At the r2SCAN level, the calcium zirconium niobium nitride CaZr20Nb6N27 [C2/m] shows a compression modulus of 266 GPa.

At the r2SCAN level, the Y-Zr-Ni compound Y4ZrNi25 [Cmmm] shows an average energy of a set of vacancies of 1.43 eV.

According to r2SCAN+rVV10, Cs7AsTe2 [Cm] has a mass per unit volume of 4.09 g/cc, a formation energy ΔEcp relative to the most competing phases of 10 meV/atom and a cohesive energy (E_coh) of 2.29 eV atom⁻¹.

At the HSE06 level, K15Sc7Ir8O30 [C2/m] shows a theoretical Eg^dir of 3.48 eV, a theoretical electronic band gap Eg with SOC included of 3.45 eV, a mass per unit volume of 6.14 g/cc and a formation energy ΔEcp relative to the most competing phases of 12 meV/atom.

According to r2SCAN, the calcium tantalum oxide Ca8Ta16O31 [Cm] has a mean atomic volume of 13 Å³/atom.

According to r2SCAN, TaNi4IrAuTe2 [C2/m] has a compression modulus of 114 GPa.

According to r2SCAN, the Ac-Mg-Ni compound AcMgNi4 [F-43m] has a mass per unit volume of 8.67 g/cc, a formation energy ΔEcp relative to the most competing phases of 71 meV/atom, a cohesive energy (E_coh) of 4.09 eV atom⁻¹ and a density of states at the Fermi energy of 0.67 per eV per atom.

According to r2SCAN, a (110) slab of calcium magnesium molybdenum oxide Ca2MgMoO6 [P-1] has a surface energy σ of 0.8 J m-2.

At the r2SCANh level, LiPbCu15Zn7Sn8S32 [P1] shows a theoretical band-gap energy of 1.1 eV.

According to r2SCAN, the Ta-W-Co-Al compound Ta2W6CoAl [Cmmm] has a magnetovolume expansion of 0.31 % and a unit-cell deformation ΣM between spin-polarised and non-spin-polarised structures of 0.10 %.

At the r2SCAN level, W2O3(BO3)2 [R32] shows an ε_elec from r2SCAN of 4.61.

According to r2SCAN, Sc4NbC4I [R-3m] has a mass per unit volume of 5.06 g/cc, a formation energy ΔEcp relative to the most competing phases of 67 meV/atom, a cohesive energy (E_coh) of 6.16 eV atom⁻¹ and a density of states at the Fermi energy of 0.15 per eV per atom.

According to r2SCAN, NaO2 [Pnma] has a formation energy per atom of -0.9 eV atom⁻¹. In experiments on NaO2 (Fm-3m), the formation enthalpy is -260.2 kJ/mol (298 K).

According to a learned potential, on slabs that it relaxed and DFT didn't, Ba2SrNiNb2O9 [P-3m1] has a mean surface energy γ of the equilibrium morphology (slabs relaxed by ML force field, not by DFT) of 1.23 J m-2, an area fraction of the dominant facet family in the Wulff shape (MLIP-relaxed slabs, no DFT relaxation) of 45 %, a flatness of the Wulff construction from slabs optimized with a machine-learned interatomic potential and not with DFT of 1.13, an equilibrium crystal shape (ECS) elongation from MLFF-relaxed slabs without DFT relaxation of 1 and an equilibrium morphology sphericity (slabs optimised by ML potential, not by DFT) of 0.95.

At the HSE06, as a correction to r2SCAN+rVV10 level, the (001) surface of RuVO2F6 [P1] shows an ionisation energy calculated with HSE06 of 10.54 eV and a hybrid-functional (HSE06) electron affinity at the most stable facet of 8.13 eV.

At the r2SCAN+rVV10 level, a (0001)-oriented Bi2Se2S surface [P-3c1] shows an ionization potential of 6.0 eV.